DFT results

Calculations on a neutral Si vacancy defect (Vac_Si) in SnSiC2 (space group P-4m2) (32-atom cell, chemical potentials of the pure elements) with PBEsol (remark: doubtful) yield a formation enthalpy of 7.93 eV.

With revPBE, we obtain for a neutral N vacancy defect (Vac_N) in HfZrCN (space group R3m) (periodic cell with 28 atoms) a near-Fermi-level density of states (DOS, window half-width ≈ 0.4 eV) of 0.236 states/eV per atom.